formula, space group, system, observed, method, calculated electronic band gap [eV]
AgCl (silver chloride), #186, "(101̄0) face, 14.6 Å slab", bulk AgCl (Fm-3m): band gap 3.2 eV (298 K), HSE06@PBE, 2.77
RhO2, P42/mnm, "(100) surface, 11.2 Å film", -, LDA, 0.00
Co₃Si₂ (cobalt silicide), #187, "(112̄0) face, 5.6 Å slab", -, r2SCAN+rVV10, 0.00
SnBiSbTe₄, #160, -, -, HSE06, 0.48